DFT results

| Formula | System | Functional | Remark | Distance from O to its nearest bonded Hf neighbour [Å] | Largest bond length d(O–Hf) [Å] | Oxygen–tantalum bond distance to the adsorbate [Å] |
|---|---|---|---|---|---|---|
| hydroxylated monoclinic HfO2(-111), with 2.3 terminal OH and 2.3 bridging OH per nm² | surface O atom (bonded to 2 Hf, and to Ta of the adsorbate; 0.6 Å below the adsorbate-free surface's top heavy atom) beside the adsorbed product of the step O-Ta(NMe2)4* + H2O → O-Ta(NMe2)3(OH)* + HNMe2 (earlier: Ta(NMe2)5 binds at O-H and loses NMe2 as HNMe2), coverage 0.76 per nm² | r²SCAN+rVV10 | the product may have lower forms | 2.11 | 2.20 | 2.01 |